Computed values

formula, symmetry, method, result
Ba2ZnSnSe5, "Cmc21, orthorhombic", r2SCAN+rVV10, "m*_h,∥c 0.34 m_e; m*_h,a 1.3 m_e; m_h* along b 1.5 m_e"
C34H38N4O2, "P-1, triclinic", r2SCAN+rVV10, hole eff. mass (17° from [101]) 2.3 m_e; hole effective mass at 30° from the a axis 24 m_e